DFT results

zirconium(IV) sulfide (ZrS2) (P-3m1, trigonal) | DFT (LDA) | lowest q = 0 optical phonon frequency ν_opt (minus sign if imaginary) 167.2 1/cm